Simulation summary

Compound & Case & Functional & Remark & Result \\
\hline
gaseous Al(nPr)Cl2 & name: dichloro(propyl)aluminium & r²SCAN-D4//ωB97X-D3(BJ) & - & first adiabatic ionization energy 9.05 eV \\
gaseous Zn(CF3)2 & name: bis(trifluoromethyl)zinc & B2GP-PLYP-D3(BJ)//ωB97X-D3(BJ) & not checked against measurements & first adiabatic ionization energy 10.36 eV; adiabatic electron affinity Eea 1.00 eV; E(neutral) − E(anion) at the anion's equilibrium geometry 2.20 eV \\
gaseous [GaF3]2 & name: gallium trifluoride dimer & r²SCAN-D4//ωB97X-D3(BJ) & not checked against measurements & first adiabatic ionization energy 12.78 eV; E(neutral) − E(anion) with both at the neutral equilibrium geometry 1.17 eV; EA_ad (rearranged anion structure) 2.40 eV; vertical detachment energy (VDE) of the structurally rearranged anion 5.20 eV \\
gaseous SiFClI & name: chlorofluoroiodosilyl radical & CCSD(T)//ωB97X-D3(BJ) & - & first adiabatic ionization energy 7.78 eV \\
gaseous CuClBr & name: bromochlorocopper & PBE0-D3(BJ)//ωB97X-D3(BJ) & not checked against measurements & adiabatic ionisation potential (AIP) for forming the rearranged cation 10.28 eV \\
gaseous Ni(OH)(acac) & name: (acetylacetonato)(hydroxo)nickel & B2GP-PLYP-D3(BJ)//ωB97X-D3(BJ) & not checked against measurements; a ground state's spin is unsure & first adiabatic ionization energy 8.59 eV \\
gaseous (SiMe2OMe)2O & name: 1,3-dimethoxytetramethyldisiloxane & B2GP-PLYP-D3(BJ)//ωB97X-D3(BJ) & not checked against measurements & adiabatic ionisation potential (AIP) for forming the rearranged cation 8.53 eV \\
gaseous GeO2 & name: germanium dioxide & PBE0-D3(BJ)//ωB97X-D3(BJ) & not checked against measurements & first adiabatic ionization energy 11.76 eV; E(neutral) − E(anion) with both at the neutral equilibrium geometry 1.18 eV; adiabatic electron affinity Eea 2.12 eV; E(neutral) − E(anion) at the anion's equilibrium geometry 3.07 eV \\
gaseous AsCl(NEt2) & name: chloro(diethylamido)arsenic & ωB97M-V//ωB97X-D3(BJ) & not checked against measurements & first adiabatic ionization energy 6.65 eV \\
gaseous ZnMe(CH2tBu) & name: methyl(neopentyl)zinc & ωB97M-V//ωB97X-D3(BJ) & not checked against measurements & first adiabatic ionization energy 8.32 eV \\
gaseous AlF3(CO) & name: carbonyltrifluoroaluminium & ωB97M-V//ωB97X-D3(BJ) & not checked against measurements; DFT may falsely share the charge between the ion's pieces & adiabatic ionisation potential (AIP) for forming the cation as weakly bound fragments 12.85 eV \\
gaseous CHFBrI & name: bromofluoroiodomethane & CCSD(T)//ωB97X-D3(BJ) & not checked against measurements & adiabatic ionisation potential (AIP) for forming the rearranged cation 9.73 eV; E(neutral) − E(anion) with both at the neutral equilibrium geometry 0.05 eV; adiabatic electron affinity (AEA) with the anion as a loose complex of fragments 1.30 eV; VDE (anion optimizes to a loose complex of fragments) 3.40 eV \\
gaseous IrOBr4 & name: tetrabromooxoiridium & B2GP-PLYP-D3(BJ)//ωB97X-D3(BJ) & not checked against measurements & adiabatic ionisation potential (AIP) for forming the rearranged cation 9.11 eV; E(neutral) − E(anion) with both at the neutral equilibrium geometry 3.62 eV; adiabatic electron affinity Eea 4.34 eV \\
gaseous Al(iPr)2 & name: diisopropylaluminium & PBE0-D3(BJ)//ωB97X-D3(BJ) & - & first adiabatic ionization energy 5.97 eV \\
gaseous ZnMe(CH2Ph) & name: (benzyl)(methyl)zinc & PBE0-D3(BJ)//ωB97X-D3(BJ) & not checked against measurements & first adiabatic ionization energy 7.46 eV \\
gaseous SF5 & name: sulfur pentafluoride & ωB97M-V//ωB97X-D3(BJ) & - & first adiabatic ionization energy 9.60 eV; adiabatic electron affinity Eea 4.11 eV \\